{"compound": "Cr2MnAs2", "space_group": "P4/nmm", "method": "r²SCAN+rVV10", "remark": "the magnetic order is undecided", "net moment [μB per atom]": 0.00}
{"compound": "Hf6GaPb", "space_group": "Fm-3m", "method": "r2SCAN", "net moment [μB per atom]": 0.00}